Calculated properties

r²SCAN+rVV10 gives Ge2SiS6 [C2/c] a shear modulus of elasticity of 18 GPa and a Young's modulus E of 44 GPa. r²SCAN+U predicts that Mg11Mn2O13 (magnesium manganese oxide) [Immm] has a thermal-conductivity-weighted median phonon mean free path Λ50 at 300 K (Boltzmann transport, r2SCAN with Hubbard U) of 40.4 nm and a r2SCAN+U BTE 4ph share of heat-carrying phonon scattering at T = 300 K of 6.6 %. r2SCAN gives Zr8O3N2 [C2/m] an unscreened plasma frequency ωp from the r²SCAN functional of 1.74 eV, a 300 K resistivity of 8-nm-wide square nanowires calculated with the r²SCAN functional of 117.0 μΩ cm, a resistivity due to phonon scattering at 77 K, calculated with Ziman's formula of 13.20 μΩ cm, a τ_Drude (300 K, r2SCAN) of 14.0 fs, a phonon-limited temperature coefficient of resistivity α (r2SCAN, 300 K) of 0.395 % per K and a ρ_max/ρ_min over crystal directions in r2SCAN of 1.85. r2SCAN predicts that the CuGeAsTe(0001) surface [R3m] has a γ_surf of 0.45 J/m².